1. PtAu (space group P4/nmm), 4 + 4 superlattice: r²SCAN ab-plane electron-phonon resistivity at 300 K 10.43 μΩ·cm, c-axis resistivity due to electron-phonon scattering at 300 K 15.30 μΩ·cm, electron-phonon interaction constant lambda 0.434, electron mean free path (EMFP) at 300 K 10.73 nm; vs lab value: Au0.5Pt0.5 (alloy): resistivity 43.5 μΩ cm (quenched single-phase solid solution, approximate maximum near 50% Au)
2. Ga2Al2P3As (space group P3m1): r²SCAN+SOC calculated minimum direct band gap 1.533 eV